DFT results

[DFT (PBEsol)] Fe2Pd7 [Fmmm], spins alternating (110) planes: electronic DOS in a window of about ±0.4 eV centered on the Fermi energy = 1.023 states/eV per atom, largest atomic spin magnetic moment = 3.216 μ_B, energy difference E − E(FM start) = 72.63 meV per Fe atom
[hybrid DFT (HSE06)] RbLiCuP [P2₁/m, No. 11]: calculated smallest valence-to-conduction band gap at the same k-point = 1.675 eV, reciprocal of the direction-averaged inverse hole effective mass = 0.385 m_0
[HSE06+D3(BJ)] Ga₇AlTe₈ [P3m1, No. 156], lattice fixed to that of Ga₇AlSe₈: calculated smallest valence-to-conduction band gap at the same k-point = 2.698 eV
[hybrid DFT (HSE06)] SrAlO3 [Pm-3m], on the lattice of SrFeO3: calculated band-gap energy = 0.00 eV
[PET-OMat-S (machine-learned potential)] Mg₂CoAl [P6₃/mmc, No. 194]: softest optical mode frequency at q = 0 (negative if unstable) = 116.2 cm^-1
[DFT (LDA)] Zr₂Fe₈SiGe₃ [Amm2, No. 38], moments aligned ferromagnetically: magnetic moment per atom = 0.74 μB/atom
[rVV10] SnSTe [Cm]: ΔH_f = -0.20 eV per atom
[DFT (r2SCAN)] LTO lanthanum copper oxide, shear strain of +1.5% between the [001] and [100] directions: electronic DOS in a window of about ±0.4 eV centered on the Fermi energy = 0.142 states/eV per atom, strain energy E_s = 0.911 meV/atom, τ = 1.429 GPa
[PET-MAD-S 1.6 (machine-learned potential)] Si₅Ge₂Sn₃ [Imm2, No. 44]: softest optical mode frequency at q = 0 (negative if unstable) = 51.55 cm^-1
[TM] VZr₃S₇Se [P3m1, No. 156]: calculated band-gap energy = 0.00 eV
[r2SCAN+D3(BJ)-ATM] Cs₂KHTe₂O₈ [C2/m, No. 12]: softest optical mode frequency at q = 0 (negative if unstable) = -612.9 cm^-1, average electronic part of the relative permittivity = 2.660, polarization-averaged long-wavelength refractive index = 1.631
[DFT (r2SCAN)] K₄InBrCl₄ [Cm, No. 8], -1.2% (001) biaxial strain (remark: doubtful): CBM effective mass = 0.63 m_0